{"compound": "zincblende indium phosphide", "system": "silicon-on-phosphorus substitution (Si_P), in its lowest form at each charge", "method": "DD-r²SCAN", "elastic dipole P at charge -1, Fermi level at the valence band maximum, with Pij = P δij (positive for expansion of the host) [eV]": 2.0}
{"compound": "amorphous InGaZnO4 (cooled at 270 K/ps)", "system": "Zn atom (bonded to 4 O; to 5 O without the defect; 2.82 Å from the defect) at interstitial H (charge -1; as a hydroxyl; nearest metals Ga at 2.5 Å, Zn at 2.6 Å, Zn at 2.7 Å, In at 2.7 Å and Zn at 2.8 Å)", "method": "HSE06 on r²SCAN geometries", "remark": "such values missed their lab check; a learned potential made the glass; it may ionize in a larger cell; metals trap two of the electrons, and in HSE06 such forms are almost never as stable as charge +1; includes a lasting rearrangement of the glass", "electric quadrupole interaction constant C_Q(⁶⁷Zn) [MHz]": -25.4}
{"compound": "gas-phase ion-pair formation e⁻ + SH(NMe2) → S(NMe2)⁺ + H⁻ + e⁻", "method": "CCSD(T)//ωB97X-D3(BJ)", "remark": "not checked against measurements", "thermochemical threshold Eth(0 K) [eV]": 9.85}
{"compound": "stack of α-In2Se3-type In2S3 (fourfold side down), α-In2Se3-type In2S3 (fourfold side up) and α-In2Se3-type In2S3 (fourfold side up) (bottom to top) in AbBcA BaCcB CbAaC stacking", "system": "sites lettered from the bottom, anions in capitals", "method": "r²SCAN+rVV10", "remark": "not checked against measurements; rough, as the gap is nearly or fully closed", "interlayer gap d between layers 1 and 2 from the bottom, measured between facing atomic planes [Å]": 2.975, "interlayer gap d between layers 2 and 3 from the bottom, measured between facing atomic planes [Å]": 3.028}
{"compound": "rutile TiO2 codoped with 2 Ga_Ti and 1 W_Ti per 8 f.u.", "system": "lowest arrangement found, stress-free, space group C2, the ideal rutile cell's axes a ≤ b", "method": "r²SCAN+rVV10", "remark": "not checked against measurements; functionals disagree on whether it's polar; the cell is polar, so this may be a frozen ferroelectric's response; undoped rutile TiO2 comes out much too soft; includes local shifts around the defects", "ionic contribution to the polarization based on formal charges [μC/cm2]": 6.4}
{"compound": "Mg_Al defect 2.2 Å beneath the Al/Ir-terminated (110) surface of IrAl", "method": "rev-vdW-DF2", "remark": "this method missed its lab check on pure metals", "E_f(Mg_Al) with respect to solid Mg and Al [eV]": 1.03, "ΔE_seg (this site minus the equivalent site at 4.4 Å depth) [eV]": 0.29}
{"compound": "P at the (11-22)[1-100] symmetric tilt grain boundary in hcp Ru", "system": "substituting for Ru, 4.23 solute atoms per nm²", "method": "DFT (r2SCAN)", "nearest-neighbour P–Ru spacing (minimum) [Å]": 2.42, "Bader charge qB of the P impurity [e]": -0.32, "solute-induced expansion normal to the boundary (relative to the clean boundary) [Å]": -0.08}
{"compound": "the gas-phase dissociation GeMe2(OH)2 → GeMe2(OH) + OH", "method": "ωB97M-V//ωB97X-D3(BJ)", "remark": "not checked against measurements", "bond dissociation energy at 0 K [eV]": 4.58}
{"compound": "wurtzite AlN with Zn on 16.7% of the cation sites and Ti on 16.7% of the cation sites", "system": "(0001) film at 0% biaxial strain, one quasi-random Al32Zn8Ti8N48 cell", "method": "r²SCAN+rVV10", "remark": "this method missed its lab check", "kt^2 [%]": 7.4}
{"compound": "amorphous In-Ga-Zn oxide (In:Ga:Zn = 4:1:1)", "system": "O atom (neighbours In at 2.05 Å (which has 5 O), In at 2.07 Å (5 O), In at 2.14 Å (4 O); 2.44 Å from the defect) at an O vacancy (charge 0; the missing O was bonded to 4 In; nearest metals In at 1.6 Å, In at 2.0 Å, In at 2.2 Å, In at 2.6 Å and Ga at 3.7 Å), 1 eV broadening, energy scale calibrated to ZnO's measured peak", "method": "r²SCAN with half a core hole", "remark": "such values missed their lab check; a learned potential made the glass; it may ionize in a larger cell", "oxygen K-edge absorption peak energy (5th of 5 peaks) [eV]": 545.3}
{"compound": "amorphous Ta2O5 surface bearing 4.7 OH groups per nm²", "system": "reaction O-H* + MoOF4 → O-MoF4(OH)*, 1.27 nm² cell", "method": "ωB97M-V//r²SCAN+rVV10", "remark": "r2SCAN+rVV10 missed its lab check on barriers; a lower path may exist; a proton moves first, over the path's highest saddle; includes a surface proton's move; one patch of a glass that a learned potential made; other bonds change too; the slab has a lower form", "reaction barrier from the adsorbed state [eV]": 0.66}
{"compound": "amorphous In-Ga oxide (In:Ga = 1:2)", "system": "Ga atom (bonded to 4 O and 1 H; to 5 O without the defect; 1.80 Å from the defect) at an O vacancy holding one H (charge -1; as H on metal; the missing O was bonded to 4 Ga; nearest metals Ga at 1.7 Å, Ga at 2.0 Å, Ga at 2.2 Å, Ga at 2.2 Å and Ga at 3.3 Å)", "method": "LAK on r²SCAN geometries", "remark": "such values missed their lab check; a learned potential made the glass; it may ionize in a larger cell; metals trap two of the electrons, and in HSE06 such forms are almost never as stable as charge +1", "⁷¹Ga quadrupolar coupling constant C_Q [MHz]": 14.9}
{"compound": "orthorhombic In9Ni4Y11", "space_group": "Cmmm", "system": "r2SCAN structure, axes c < a < b", "method": "r²SCAN + Boltzmann transport with a constant mean free path", "remark": "not checked against measurements", "relative resistivity change in a transverse magnetic field (orbital effect, averaged over three axes, B times mean free path of 100 T nm) [%]": 4.8, "relative resistivity change in a transverse magnetic field (orbital effect, averaged over three axes, B times mean free path of 1000 T nm) [%]": 100, "longitudinal orbital magnetoresistance Δρ/ρ at Bℓ = 100 T nm, averaged over three axes [%]": 2.1, "longitudinal orbital magnetoresistance Δρ/ρ at Bℓ = 1000 T nm, averaged over three axes [%]": 24}
{"compound": "a-InGaO (In:Ga = 1:1)", "system": "O atom (bonded to 2 In and 1 Ga; 3.56 Å from the defect) at an O vacancy (charge +2; the missing O was bonded to 2 In and 1 Ga; nearest metals In at 2.2 Å, In at 2.4 Å, Ga at 2.8 Å, Ga at 3.1 Å and Ga at 3.4 Å)", "method": "HSE06 on r²SCAN geometries", "remark": "such values missed their lab check; a learned potential made the glass; includes a lasting rearrangement of the glass", "oxygen-17 quadrupolar coupling C_Q [MHz]": 5.27}
{"compound": "initially bare Si0.5Ge0.5(100), with buckled dimers (p(2×2)), after adsorbing 6.5 Br per nm²", "system": "removal of one surface atom as SiBr4(g), 1.23 nm² cell", "method": "rev-vdW-DF2//r²SCAN+rVV10", "remark": "not checked against measurements; an upper bound; one random arrangement of the alloy", "lowest-energy removal cost among the sites examined, any ligands taken off the surface [eV]": 3.31}
{"compound": "the gas-phase reaction SiH(NMe2)3 + NH3 → Si(NH2)(NMe2)3 + H2", "method": "ωB97M-V//PBE0-D3(BJ)", "reaction enthalpy at 298 K [kJ mol⁻¹]": -56.1, "ΔG_rxn at 298 K and 1 bar [kJ mol⁻¹]": -48, "ΔG_rxn at 500 K and 1 bar [kJ mol⁻¹]": -43, "ΔG_rxn at 700 K and 1 bar [kJ mol⁻¹]": -41}